First-principles data

Compound  Space group  Method  Remark  Result
tetragonal Sr<sub>2</sub>Zn<sub>3</sub>AlSi<sub>4</sub>  P-4m2  DFT (r2SCAN)  -  average Sr Bader charge 1.38 e; average Zn Bader charge -0.03 e; average Al Bader charge 1.60 e; average Si Bader charge -1.06 e
orthorhombic Ag<sub>3</sub>Au<sub>5</sub>  Cmmm  DFT (r2SCAN)  -  mean atomic volume 17.4 Å^3/atom
rhombohedral K<sub>4</sub>Sm<sub>3</sub>BiS<sub>8</sub>  R-3m  r²SCAN+rVV10 shifted to the HSE06 gap  4f levels left out  E<sub>onset</sub> (direct absorption, α = 1/μm) 3.54 eV; calculated absorption onset energy minus bandgap 0.41 eV; E<sub>onset</sub> (direct absorption, α = 10/μm) 3.99 eV; α<sub>direct</sub> at λ = 589 nm 0.00 per μm; ideal solar cell efficiency for a 0.5 μm thick absorber with direct absorption only 1.0 %
orthorhombic Sr<sub>2</sub>MgRhO<sub>5</sub>  Cmc2<sub>1</sub>  DFT (r2SCAN)  -  electron effective mass 3.00 m₀
triclinic C<sub>13</sub>H<sub>10</sub>Cl<sub>2</sub>N<sub>2</sub>PtS  P-1  r²SCAN+rVV10  -  average N Bader charge -0.58 e; average H Bader charge 0.08 e; average Pt Bader charge 0.56 e; average C Bader charge 0.04 e; average S Bader charge 0.13 e; average Cl Bader charge -0.40 e
Y4Ir3Ge  Pmm2  DFT (r2SCAN)  -  real part of the dielectric function at 633 nm -2.0; imaginary dielectric function ε<sub>2</sub>(633 nm) 25
tetragonal ZrPt<sub>5</sub>As  P4/mmm  DFT (r2SCAN)  -  average interband dielectric loss factor ε″ over the 800–2500 nm band 35
trigonal AgInP<sub>2</sub>Se<sub>6</sub>  P-31c  r²SCAN+rVV10  -  basal-plane hole effective mass 1.1 m₀; hole effective mass along [001] 7.5 m₀
Ag8CeSe6  R-3, No. 148  DFT (r2SCAN)  -  Ag–Se nearest-neighbor distance 2.61 angstrom; Ce–Se nearest-neighbor distance 2.91 angstrom
cubic ScRhIrGa  F-43m  hybrid DFT (HSE06)  -  calculated energy gap 0.00 eV
KFeCr2O8  C2/m  r²SCAN+U  -  spacing between the uppermost valence band and the next one of like spin 0.08 eV
tetragonal V<sub>5</sub>CrGa<sub>2</sub>  I4/mmm  DFT (r2SCAN)  -  magnitude of the Ga quadrupole coupling constant 17.0 MHz; highest zero-field quadrupole resonance frequency of the Ga nuclei 8.52 MHz